With PBEsol, we obtain for the Rb(Fr) defect in Fr1 Sc1 Se2 (No. 194) (on 1 of 8 sublattice sites) an energy of substitution of -0.15 eV.

With HSE06, we obtain for the (110) Co1 Pd3 surface (No. 123) (d_slab = 3.8 Å) a net spin moment of 0.85 μ_B/atom.

Calculations on the (100) Pd1 Rh2 surface (No. 139) (d_slab = 6.7 Å) with SOGGA yield a vacuum work function of 4.68 eV.

Calculations on the neutral V(N) defect in In2 Mg6 N1 (No. 123) (36 atoms per supercell, pure elements as reference) with PET-OMAD-S (machine-learned potential) yield an E_f of 1.66 eV.

With r2SCAN, we obtain for Mn3 Ta1 V2 (No. 123) a formation energy of -0.11 eV atom⁻¹.

Calculations on the (100) Ba2 Hg1 Sb2 surface (No. 36) (d_slab = 9.7 Å) with r2SCAN yield an E_surf of 0.54 J m-2.

Calculations on Li1 Na3 O5 W1 (No. 2) with HSE06 yield a computed bandgap of 5.13 eV.

With r2SCAN, we obtain for Hf1 Nb1 Sn1 Ti1 (No. 99) a mean density of states in a window of roughly ±0.2 eV centred on E_F of 0.645 states/eV per atom and an average band velocity magnitude at E_F of 3.966 10⁵ m/s.

Calculations on C1 Fe1 La1 N1 (No. 129) with PET-OMat-S (machine-learned potential) yield a min. optical phonon freq. at Γ (imag. as negative) of 97.36 1/cm.

Calculations on a neutral V-on-Te antisite (next to 3 Mn) in a sheet of VMn3Te8 (36-atom cell) with r2SCAN (remark: doubtful: the moment doesn't fit the electron count, so bands are partly filled on this k-mesh) yield a total spin moment m_s of the cell of 37.38 μ_B and a largest on-site spin moment of 3.887 μ_B.

Calculations on Nb substituting for In in wurtzite InP (P63mc) (1 in 18) with HSE06 yield a unit cell dimension a of 4.164 angstrom, a lattice constant c of 6.822 angstrom, a mean dopant-site bond length (CN = 4) of 2.487 angstrom and a ΔV/V (per-atom volumes) of -0.293 %.

Calculations on C2 Co2 Cr1 Fe3 Y2 (No. 69) with HSE06 (remark: doubtful: the cell isn't fully relaxed) yield a net spin moment of 1.26 μ_B/atom.

With HSE06, we obtain for the (11-20) Cs1 S2 Sc1 surface (No. 194) (d_slab = 5.7 Å) a computed bandgap of 2.61 eV.

With r2SCAN, we obtain for the (10-10) Hf2 N3 Sc1 surface (No. 164) (d_slab = 11.0 Å) a mean NN distance of 2.129 angstrom, an extent of the slab's atomic coordinates along the surface normal of 9.857 angstrom and a minimum atomic pair distance r_min of 1.952 angstrom.

Calculations on Ge4 Hf3 Mn4 Rh4 Zr1 (No. 215) with r2SCAN yield an orientationally averaged effective hole mass (harmonic average) of 0.266 m0 and a mixing enthalpy with respect to F-43m ZrMnRhGe and F-43m HfMnRhGe of -0.248 meV per atom.

With PBEsol, we obtain for the (100) In2 La1 Mg1 Zn1 surface (No. 119) (d_slab = 6.7 Å) a mean density of states in a window of roughly ±0.2 eV centred on E_F of 0.695 states/eV per atom.

Calculations on a freestanding sheet of Br1 H1 Hf1 S1 (No. 160) (layer count 2) with PBEsol (remark: doubtful) yield an electron affinity of 5.79 eV.

With r2SCAN, we obtain for the (110) L10 VPt surface (d_slab = 17.0 Å) a vacuum work function of 4.76 eV.

With PBEsol+U+SOC, we obtain for As1 Cr2 P1 S8 (No. 8) (remark: doubtful) an effective mass of electrons of 0.60 m0.

Calculations on Fe2 Pd5 Pt2 (No. 12) with EAM (force field) (remark: without LO-TO splitting) yield a highest Γ-point phonon frequency of 222 1/cm.

Calculations on the neutral V(Zn) defect in Mo1 Zn3 (No. 221) (32 atoms per supercell) with r2SCAN yield a mean density of states in a window of roughly ±0.4 eV centred on E_F of 0.245 states/eV per atom.

Calculations on the neutral Ti(Cu) defect in Co4 Cu1 Ti1 (No. 216) (24 atoms per supercell) with r²SCAN+rVV10 (remark: doubtful) yield a mean density of states in a window of roughly ±0.4 eV centred on E_F of 0.882 states/eV per atom, a degree of spin polarisation around E_F of -44.04 %, a total spin moment m_s of the cell of 21 μ_B and a largest on-site spin moment of 1.729 μ_B.

With v2-sregTM, we obtain for a thin (110)-oriented layer of Ca1 Nb1 Rh2 (with a thickness of about 9 Å, orientation given in the ordered crystal's own axes) a vacuum work function of 3.69 eV.

With optB88-vdW, we obtain for Al2 In5 P5 Sb2 (No. 160) a computed energy gap between occupied and unoccupied states of 0.000 eV.

Calculations on the Se(S) defect (site 3 of 6) in S3 Sn2 Te1 (No. 156) (on 1 of 18 sublattice sites) with r²SCAN+D3(BJ) yield a mean density of states in a window of roughly ±0.4 eV centred on E_F of 0.206 states/eV per atom.

With HSE06, we obtain for As1 H1 Sr1 (No. 160) a computed maximum gap around the Fermi energy of 1.331 eV and a computed energy gap between occupied and unoccupied states of 1.331 eV.

Calculations on Ag4 S5 Te1 (No. 87) with PBEsol yield a cell volume per atom of 18.5 Å³ per atom.

With PBEsol+DMFT, we obtain for a neutral Te vacancy in MnTe2S6 (C2/m) (27-atom cell) a max. long-lived d moment (PM state) of 3.214 μ_B and a largest equal-time local magnetic moment of any d shell of 3.454 μ_B.

With PBEsol+DMFT, we obtain for Si1 Te1 V1 (No. 129) a max. long-lived d moment (PM state) of 0.352 μ_B and a largest equal-time local magnetic moment of any d shell of 1.912 μ_B.

Calculations on the (100) Br5 Na3 Tl2 surface (No. 12) (d_slab = 18.9 Å) with mBEEF yield an electron affinity of 2.86 eV.

With DD-r²SCANH, we obtain for Ga1 La1 Se1 Te1 (No. 6) a computed bandgap of 1.91 eV.

Calculations on the (101) Ca5 Mg4 Y1 surface (No. 123) (d_slab = 7.6 Å) with r2SCAN (remark: doubtful: the cells may differ in a second way, such as a distortion that only some of them made, so their differences needn't come from the stated change) yield a vacuum work function of 2.90 eV.